DFT results

When the (100) facet of ordered HgSe₀.₅Te₀.₅ in Pmn2₁ (t_film = 4.5 Å) is calculated with DFT-r2SCAN, the average distance from each atom to its closest neighbor is 2.649 Å, the separation of the film's two opposite outermost atomic planes is 2.939 Å and the shortest interatomic contact is 2.592 Å.

We ran DFT-r2SCAN on the (110) facet of HfTaC₂ in P4/nmm (t_film = 9.0 Å) and found that its average distance from each atom to its closest neighbor is 2.177 Å, its separation of the film's two opposite outermost atomic planes is 6.978 Å and its shortest interatomic contact is 2.046 Å.

We ran DFT-r2SCAN on the (101̄0) facet of CoPd in P3̄m1 (t_film = 4.6 Å) and found that its average distance from each atom to its closest neighbor is 2.440 Å, its separation of the film's two opposite outermost atomic planes is 3.908 Å and its shortest interatomic contact is 2.341 Å.

We ran DFT-r2SCAN on the (110) facet of Pd₈Cu in I4/mmm (t_film = 11.5 Å) and found that its average distance from each atom to its closest neighbor is 2.686 Å, its separation of the film's two opposite outermost atomic planes is 9.591 Å and its shortest interatomic contact is 2.674 Å.

When the (10-10) surface of Hf6Sb2As in P-62m (6.5 Å film) is calculated with DFT-r2SCAN, the average distance from each atom to its closest neighbor is 2.779 Å, the separation of the film's two opposite outermost atomic planes is 4.580 Å and the shortest interatomic contact is 2.700 Å.

We ran DFT-HSE06 on the (100) facet of ordered Hg₀.₅Zn₀.₅Se in Pna2₁ (t_film = 14.3 Å) and found that its average distance from each atom to its closest neighbor is 2.482 Å, its separation of the film's two opposite outermost atomic planes is 12.60 Å and its shortest interatomic contact is 2.352 Å.

We ran DFT-r2SCAN on the (110) surface of SrZnSn2 in P21/m (9.8 Å film) and found that its average distance from each atom to its closest neighbor is 2.811 Å, its separation of the film's two opposite outermost atomic planes is 8.587 Å and its shortest interatomic contact is 2.568 Å.

When the (101̄0) facet of CoNiAs in P6̄2m (t_film = 10.4 Å) is calculated with DFT-r2SCAN, the average distance from each atom to its closest neighbor is 2.287 Å, the separation of the film's two opposite outermost atomic planes is 8.867 Å and the shortest interatomic contact is 2.227 Å.

When the (010) facet of Sr₂Cu in C2/m (t_film = 8.6 Å) is calculated with DFT-r2SCAN, the average distance from each atom to its closest neighbor is 2.869 Å, the separation of the film's two opposite outermost atomic planes is 6.496 Å and the shortest interatomic contact is 2.388 Å.

We ran DFT-PBEsol on a (010) surface slab of sodium metagallate (NaGaO₂) (~7 Å thick, outermost Na replaced by K) and found that its average distance from each atom to its closest neighbor is 1.952 Å, its thickness excluding van der Waals radii is 6.571 Å and its distance from a substituent to the closest unsubstituted atom of the slab is 2.640 Å.

When the (101) facet of palladium monoselenide (PdSe) in P4₂/mmc (t_film = 6.3 Å) is calculated with DFT-r2SCAN, the average distance from each atom to its closest neighbor is 2.382 Å, the separation of the film's two opposite outermost atomic planes is 4.524 Å and the shortest interatomic contact is 2.350 Å.

When the (112̄0) facet of HgInPSe in R3m (t_film = 10.5 Å) is calculated with DFT-HSE06, the average distance from each atom to its closest neighbor is 2.528 Å, the separation of the film's two opposite outermost atomic planes is 8.942 Å and the shortest interatomic contact is 2.449 Å.